Calculated properties

DFT-LDA predicts that a neutral Cu vacancy in PtCuAl6 [P4/mmm] (32-atom cell, from the pure elements) (remark: doubtful: it includes the strain energy of another functional's geometry) has an E_f of 0.5 eV.
r²SCAN predicts that a neutral S vacancy (site 2 of 3) in Ba2HgS3 [Pnma] (48-atom cell, from the pure elements) has an E_f of 2.1 eV.
GGA-PBEsol predicts that KInF3 [R-3] has an elastic stiffness coefficient c44 of 6.80 GPa, a Poisson's ratio (Voigt–Reuss–Hill average) of 0.380, an aggregate compressional wave velocity VP of 3.451 km s⁻¹, a transverse elastic wave velocity in the polycrystal of 1.517 km s⁻¹ and a Debye characteristic temperature from elastic data of 193.3 K.
r2SCAN+rVV10 gives a Cd atom occupying a Ga lattice site (site 1 of 3) in FeGa [R-3m] (1 in 13) a substitution energy of 2.2 eV.
DFT-LDA predicts that a two-dimensional structure of ordered Sn0.5Ge0.5Sb2Te4 [Pm] (1 layer) (remark: doubtful) has an ionization potential (IP) of 5.4 eV.
GGA-PBEsol gives ZrNb2VN4 [Pmm2] a density of states within about 0.4 eV of the Fermi energy of 0.409 states/eV per atom.
HSE gives a neutral Br interstitial in SnBr2 [Pnma] (24-atom cell, Sn-rich) (remark: doubtful: it includes the strain energy of another functional's geometry) an E_f of 3.1 eV.
HSE12s gives an In atom occupying an Au lattice site (next to 6 Al and 4 Au) in Au3Al2 [Pnma] (1 in 24) a density of states within about 0.4 eV of the Fermi energy of 0.191 states/eV per atom.
HSE gives La3Al4 [Immm] an atomic volume of 28 Å³/atom.
r²SCAN predicts that Y2Ir3Ga(10-10) surface [P6_3/mmc] (4.7 Å film) has a specific surface energy of 1.9 J/m^2.
GGA-PBEsol predicts that Li4SSe [P4/mmm] has a lowest Γ-point phonon frequency excluding acoustic modes (imaginary reported as negative) of 152.3 cm⁻¹, a mean electronic dielectric constant ε∞ of 4.193, a long-wavelength index of refraction (isotropic average) of 2.048 and an extraordinary minus ordinary refractive index of 0.001.
HSE predicts that Ca2Ni3O8 [C2/m] has a calculated energy band gap of 2.4 eV.
HISS gives Sc3Rh4Zn(10-10) surface [R-3m] (6.4 Å film) a density of states within about 0.2 eV of the Fermi energy of 0.320 states/eV per atom.
r²SCAN gives In3Ti2SnO6 [C2/m] a bulk modulus of 134 GPa.
r²SCAN gives a neutral vacancy on the Pt sublattice (next to 5 S and 1 Te) in a sheet of Pt3TeS5 (27-atom cell, from the pure elements) an E_f of 2.5 eV.
GGA-PBEsol gives the (100) surface of GdNi4As2 [P42/mnm] (14.4 Å film) a magnetization M of 1.0 Bohr magnetons per atom.
DFT-LDA predicts that the (11-20) surface of SrPbSe2 [R-3m] (8.7 Å film) has a calculated energy band gap of 1.9 eV.
HSE predicts that the (001) surface of NiBi2O6 [P42/mnm] (9.8 Å film) has a magnetization M of 0.0 Bohr magnetons per atom.
N12-SX gives the (10-11) surface of cesium nonachlorodibismuthate (Cs3Bi2Cl9) [P321] (10.8 Å film) an ionization potential (IP) of 6.8 eV.
r2SCAN+D3(BJ) gives a sheet of Hf2VS4Te2 [C2/m] (1 layer) a WF of 5.7 eV.
r²SCAN predicts that CoPt2Cu2(10-11) surface [R-3m] (6.9 Å film) has a specific surface energy of 1.9 J/m^2.
DFT-LDA predicts that a two-dimensional structure of scandium bromide (ScBr3) [R-3] (1 layer) has an EA of 4.6 eV.
optB88-vdW gives Ba2In3Bi2(100) surface [C2/m] (11.5 Å film) a density of states within about 0.2 eV of the Fermi energy of 0.563 states/eV per atom.
rVV10 predicts that Nb4MoSSe9 [R3m] has an E_f of -0.8 eV atom⁻¹.